First-principles data

LDA run on ordered Sc0.75In0.25N(11-20) surface [R-3m], 6.5-Å-thick slab (remark: doubtful: it includes the strain energy of another functional's geometry) finished: γ_surf = 2.56 J/m^2
AM05 run on NbSiC2(11-20) surface [R3m], 4.8-Å-thick slab (remark: doubtful: it includes the strain energy of another functional's geometry) finished: γ_surf = 1.97 J/m^2
rigid-ion Morse (force field) run on Mg4Zn3O7(001) surface [C2/m], 13.4-Å-thick slab finished: γ_surf = 1.59 J/m^2
PBEsol+D3(BJ) run on Ga5P2As3 [Imm2], (100) surface, 3.9 Å film (remark: doubtful: it includes the strain energy of another functional's geometry) finished: γ_surf = 0.87 J/m^2